Computed values

Formula & Case & Method & Remark & Result \\
\hline
S at the coincidence-site interface formed by Cu(111) and wurtzite-type AlN(0001) with Al termination & one solute atom per 0.72 nm², matched at 13:9 surface cells, rotated by 13.9°, AlN strained by -2.2% and -2.2% & RPBE & not checked against measurements; an idealized interface, with no sites tried inside the AlN & segregation energy from a substitutional site in bulk Cu (negative if bound) (most stable site) -1.21 eV \\
S at the coincidence interface of Cu(111) with Ti-terminated TiN(111) & one solute atom per 0.66 nm², matched at 4:3 surface cells, rotated by 30°, TiN strained by -2.4% and -2.4% & DFT-PBEsol & not checked against measurements; an idealized interface, with no sites tried inside the TiN & segregation energy from a substitutional site in bulk Cu (negative if bound) (most stable site) -1.09 eV \\
solute Ti atom at the (111) pure twist boundary (Σ7 CSL) in fcc Cu & substituting on the most compressed Cu site, one solute atom per 1.16 nm² & DFT-r2SCAN & this method missed its lab check & segregation energy from a substitutional site in bulk Cu (negative if bound) -0.08 eV \\
P at the coincidence interface of Cu(111) with Si-terminated 3C-SiC(111) & substituting on the most open Cu site, one solute atom per 0.72 nm², matched at 13:9 surface cells, rotated by 13.9°, SiC strained by -1.4% and -1.4% & DFT-r2SCAN & not checked against measurements; an idealized interface, with no sites tried inside the SiC & segregation energy from a substitutional site in bulk Cu (negative if bound) -0.13 eV \\
Cl at the coincidence interface of Cu(111) with Ta-terminated rock-salt TaN(111) & one solute atom per 0.72 nm², matched at 13:9 surface cells, rotated by 13.9°, TaN strained by -2.3% and -2.3% & DFT-PBEsol & not checked against measurements; an idealized interface, with no sites tried inside the TaN; the partner has distorted & segregation energy from a substitutional site in bulk Cu (negative if bound) (most stable site) -0.56 eV \\
W at the Cu(111)/β-Si3N4(0001) coincidence interface & one solute atom per 0.50 nm², matched at 9:1 surface cells, rotated by 0°, Si3N4 strained by -0.3% and -0.3% & RPBE & not checked against measurements; an idealized interface, with no sites tried inside the Si3N4 & segregation energy from a substitutional site in bulk Cu (negative if bound) (most stable site) -0.67 eV \\
Cu(111)/bcc Ta(110) CSL heterointerface containing Hf & one solute atom per 0.78 nm², matched at 14:10 surface cells, rotated by 10.2°, Ta strained by 3.1% and -2.7% & RPBE & not checked against measurements; an idealized interface, with no sites tried inside the Ta & segregation energy from a substitutional site in bulk Cu (negative if bound) (most stable site) -0.42 eV \\
zinc at the commensurate interface between Cu(111) and the Ta-terminated (0001) surface of trigonal Ta2N & one solute atom per 0.72 nm², matched at 13:9 surface cells, rotated by 13.9°, Ta2N strained by -1.2% and -1.2% & RPBE & not checked against measurements; an idealized interface, with no sites tried inside the Ta2N & segregation energy from a substitutional site in bulk Cu (negative if bound) (most stable site) -0.06 eV \\
Ag at the Cu/α-Al2O3 coincidence phase boundary, (111) plane of Cu against the Al-terminated (0001) plane of α-Al2O3 & one solute atom per 0.72 nm², matched at 13:4 surface cells, rotated by 13.9°, Al2O3 strained by -4.2% and -4.2% & DFT-r2SCAN & not checked against measurements; an idealized interface, with no sites tried inside the Al2O3; the cell's two interfaces act on each other across the thin layer & segregation energy from a substitutional site in bulk Cu (negative if bound) (most stable site) -0.66 eV \\
Ge at the coincidence interface of Cu(111) with Ru(0001) & one solute atom per 0.72 nm², matched at 13:12 surface cells, rotated by 16.1°, Ru strained by -2.7% and -2.7% & RPBE & not checked against measurements; an idealized interface, with no sites tried inside the Ru & segregation energy from a substitutional site in bulk Cu (negative if bound) (most stable site) -0.44 eV \\